r2SCAN-D4/SMD//B3LYP-D4 predicts that Si-N cleavage at Si(NH2)2-NH in the silicon nitride ring model Si(NH2)2NH(SiH2NH)3 by HF + H3O⁺ (aq) (3 further explicit waters, etchant at 1 mol/L, its parts already together, an alternative to the lowest path found, associative path) (remark: this method missed its lab check; the vibrations don't confirm a saddle; ωB97M-V's Si-N barriers are far below those from measured etch rates) has a Gibbs free energy of activation ΔG‡ at 25 °C for the greatest climb from the reactants or any previously reached minimum of 60.5 kJ mol⁻¹.
B3LYP-D4/C-PCM predicts that the transition state for aqueous cleavage of the Zr-O bond in the Zr(OH)3-OZr(OH)3 cluster model of ZrO2 by OH⁻ (2 further explicit waters, etchant at 1 mol/L, hydrolysis; at this point: Zr-O breaks) has a Zr-O bond distance (bond to the leaving group) of 3.249 Å and an imaginary-mode frequency ν_i (magnitude) of 104 cm⁻¹.
DFT-r2SCAN gives cleavage fracture on (111) planes in IrAl (#221) (cut between atomic planes 0.86 Å apart, with Al outermost on one side and Ir on the other) (remark: r2SCAN probably overstates the clean faces' magnetism) a normal traction T_n at rigid opening δ = 0.15 Å of 19.5 GPa, a normal traction T_n at rigid opening δ = 0.3 Å of 29.7 GPa, a normal traction T_n at rigid opening δ = 0.45 Å of 33.9 GPa, a normal traction T_n at rigid opening δ = 0.6 Å of 34.8 GPa, a normal traction T_n at rigid opening δ = 0.8 Å of 33.0 GPa and a normal traction T_n at rigid opening δ = 1.05 Å of 28.6 GPa.
LAK on r2SCAN geometries predicts that an O atom (neighbours Ga at 1.83 Å (which has 3 O), Ga at 1.86 Å (5 O), Zn at 1.99 Å (5 O); 2.77 Å from the defect) at an O vacancy with one H 2.5 Å away (charge 0; as H on metal; the missing O was bonded to 1 Ga and 2 Zn; the metals nearest to the vacant site are Ga at 1.7 Å, Zn at 1.8 Å, Zn at 2.2 Å, Ga at 3.5 Å and Zn at 3.6 Å) in underdense amorphous InGaZnO4 of density 5.24 g/cm³ (remark: not checked against measurements; a learned potential made the glass; this form is never the stable one in HSE06) has a one-third of the trace of the ¹⁷O hyperfine tensor of -41.8 MHz, a smallest-magnitude principal value of the ¹⁷O hyperfine tensor of -29.4 MHz, a principal ¹⁷O HFCC (middle in magnitude) of -29.8 MHz and a largest-magnitude principal value of the ¹⁷O hyperfine tensor of -66.1 MHz.
ωB97M-V/C-PCM//B3LYP-D4 gives the aqueous cleavage of the Al-Sb bond of AlCl2(H2O)-SbH2 (a cluster model of AlSb) by H3PO4 (3 further explicit waters, etchant at 1 mol/L, a path on which the metal first binds the new group) (remark: this method missed its lab check; the metal has fewer neighbors than in many solids, so may react far more easily than its film; the metal may hold too few waters; ωB97M-V's barriers on metals are below measured ones) a Gibbs free energy of activation ΔG‡ at 25 °C for the greatest climb from the reactants or any previously reached minimum of 32.1 kJ mol⁻¹ and a decadic logarithm of the Eyring–Polanyi rate per bond in s⁻¹ at 25 °C with etchant at 1 mol dm⁻³ of 7.2.
r2SCAN on r2SCAN+rVV10 geometries predicts that the adsorbed product of the step Cu(acac)2 → Cu(acac)* + acac* on bare Al(111) (coverage 0.91 per nm²) (remark: the product may have lower forms) has a work function Φ of the adsorbate/substrate system of 2.79 eV.
PBEsol on HSE06 geometries predicts that Ca replacing Ga in monoclinic gallium(III) oxide (charge +1, spin 1, on the Ga site with 6 O at a mean 2.00 Å, about C1 symmetry, nucleus: Ga with 4 O at 1.81 to 1.88 Å, 4.99 Å from the atom with the most spin) (remark: the isotropic part lacks core polarization) has a ⁶⁹Ga isotropic hyperfine coupling of -23.6 MHz and an anisotropic part (A∥ − a_iso)/2 of the ⁶⁹Ga hyperfine interaction of -0.57 MHz.
DFT-HSE06 predicts that Tc replacing Zr in monoclinic zirconium dioxide (charge +1, spin 1, about C1 symmetry, nucleus: O with 1 Tc at 1.92 Å and 2 Zr at 2.16 to 2.23 Å, 1.92 Å from the atom with the most spin) has an a_iso(¹⁷O) of -4.84 MHz, an anisotropic ¹⁷O hyperfine coupling constant b (A∥ = a + 2b) of -5.38 MHz, an oxygen-17 quadrupole coupling constant (QCC) of -4.23 MHz, a quadrupolar asymmetry parameter η_Q of 0.51, a spin density integrated over the atom's Voronoi cell of 0.081 electrons and a l = 0 projected spin population in the atom's PAW sphere of 0.001 electrons.
r2SCAN+rVV10 predicts that one triplet O2 molecule in amorphous SnO2 network (at one cell's bottleneck, centred 1.37 Å from the nearest atom of the undisturbed glass, closest contact O to Sn 2.18 Å) (remark: not checked against measurements; a learned potential made the glass; bonds of the glass change; the search can miss sites where the gas takes an electron or reacts; what the saddle joins is unconfirmed; the barrier is only a lower bound for its path; the gas is partly an ion, which semilocal DFT favours; some of the gas's spin passes to the glass; a lower path may be missing) has a permeation activation energy E_P (maximum along the most favorable pathway through the glass, measured from the free gas) of 4.53 eV, a bottleneck energy of the easiest diffusion path through the glass, relative to the most stable site of 2.91 eV and a zero-point contribution to the permeation barrier of 0.05 eV.
r2SCAN-D4//ωB97X-D3(BJ) gives an intermediate in the gas-phase ligand-exchange reaction AlH(C2H5)2 + BH3 → AlH2(C2H5) + BH2CH2CH3 (singlet, with both the old and the new bonds) (remark: not checked against measurements) a relative enthalpy at 298 K (vs. separated reactants) of -161.2 kJ mol⁻¹.
HSE06 on r2SCAN geometries predicts that a Zn atom (bonded to 4 O at 1.94 to 2.04 Å) (the lower in coupling of 2 such) in In-Ga-Zn oxide (amorphous, 1:3:6 metal atomic ratio) (defect-free, quenched sample 6) (remark: such values missed their lab check; a learned potential made the glass) has a C_Q (e²qQ/h) of ⁶⁷Zn of -9.1 MHz.
RPBE//r2SCAN+rVV10 gives a rearranged form of fluorinated hexagonal La2O3(0001), with F, after adsorbing 1.7 HF per nm² (1.20 nm² cell) (remark: a rebuilt layer, which a real surface needn't reach) an E_vac(modified) − E_vac(unmodified), each relative to the potential deep in the slab of 0.06 eV.
DFT-PBEsol predicts that the band of the Si-O stretch of OH bonded to Ru and Si (mixed with the C-C stretch of CH2 bonded to two C; 2 modes per cell) at the reacting site after the step Ru(chd)(CO)3 → Ru(chd)(CO)2* + CO (chd = 1,3-cyclohexadiene) on α-cristobalite SiO2(101) with a single-silanol density of 4.9 nm⁻² (1.6 nm² cell) (remark: such values missed their lab check in r2SCAN+rVV10; the product may have lower forms) has a mean harmonic wavenumber weighted by IR intensity of 868 cm⁻¹.
DFT-r2SCAN gives an O atom (bonded to 4 In; 2.77 Å from the defect) at an O vacancy (charge +2; the missing O was bonded to 3 In and 1 Zn; nearest metals In at 2.2 Å, In at 2.3 Å, Zn at 2.7 Å, In at 2.7 Å and In at 3.4 Å) in amorphous In-Zn oxide (In:Zn = 5:1) (remark: such values missed their lab check; a learned potential made the glass) a ¹⁷O quadrupole coupling C_Q (eQV_zz/h) of -2.85 MHz and a η_Q of 0.56.
DFT-PBEsol predicts that the (7 5 -1) surface of Rh (Fm-3m) (unreconstructed, vicinal to (110)) (remark: not checked against measurements) has a work function Φ of 4.71 eV.
r2SCAN molecular dynamics gives the recoil ejection of H from the surface of clean Mo(110) surface after addition of 1.2 H/nm² (kick along the outward normal to the H atom, which has 3 H-Mo bonds to the surface and is outermost, 0.84 nm² cell at 0 K) (remark: this method missed its lab check on differences between elements' cohesive energies; from the kinematics of one elastic head-on hit from behind, so not a sputtering threshold) an E_min for He ions to deliver the threshold recoil of 4.94 eV, an E_min for Ne ions to deliver the threshold recoil of 17.5 eV, an E_min for Ar ions to deliver the threshold recoil of 33.0 eV, an E_min for Kr ions to deliver the threshold recoil of 67.5 eV, an E_min for Xe ions to deliver the threshold recoil of 105 eV and a minimum electron kinetic energy needed to reach the recoil threshold of 1.46 keV.